With transition-state theory on CCSD(T)//PBE0-D3(BJ) with Lindemann falloff, we obtain for the gas-phase reaction SiCl3OCH(CH2N(CH3)2)(CH3) → CH3CHCHN(CH3)CH3 + SiCl3OH (remark: the same calculation in ωB97M-V missed its lab check on main-group rates) a log10(k/s⁻¹) at 300 °C and 100 Pa N2 of -7.4.
Calculations on the reaction ScI2* + F* + HI(g) → ScI3* + HF(g) at a top Sc atom (originally bonded to 5 F) on 5-fold site on the ScF3(100) surface (A = 1.62 nm² per surface cell) with HSE06-D3(BJ)//r2SCAN+rVV10 (remark: not checked against measurements; a state may be metastable) yield a reaction energy of ligand uptake of 1.10 eV.
With DFT (r2SCAN), we obtain for a C dangling bond (backed by three Si) with added Cl near the interface of SiO2 on the polar faces of 4H-SiC (1.0 Å into the 4H-SiC from interface 2, the C face, (000-1), of 4H-SiC against SiO2) (remark: one site in one model; the site was built around H, so may be tight; a lower structure may be missing; not checked against measurements) a reaction energy of defect passivation against molecular Cl2, with the Fermi level half the band gap above the 4H-SiC valence band edge (positive if endothermic, negative if exothermic) of -0.48 eV and a passivation reaction energy (negative if exothermic) from HCl, releasing 1/2 H2 (Fermi level at mid-gap of 4H-SiC) of 0.48 eV.
With rev-vdW-DF2 on r2SCAN+rVV10 geometries, we obtain for one HF molecule in porous organosilicate glass (SiCOH) with two methyl groups to three Si (modelled as Si27C18O45H54) (remark: not checked against measurements; the glass is a bond-switching model; in some cells the top is approximate, as no saddle converged, or a lower path may be missing, or one of the path's saddles is unconfirmed, so the barrier may be too low) a median percolation barrier for permeation through 5 glass cells, each measured from the free gas of -0.19 eV and a median E_a for diffusion (highest transition state on the easiest route through the glass vs. the most stable site, n = 5 cells) of 0.29 eV.